Simulation summary

1. bulk HfF4 (space group C2/c), etch reaction HfF4(s) + 4 iPrOH(g) → Hf(OiPr)4(g) + 4 HF(g): ωB97M-V//r2SCAN+rVV10 (remark: only r2SCAN+rVV10 has a lab check's verdict) ΔE_rxn per atom removed (overall reaction) 4.41 eV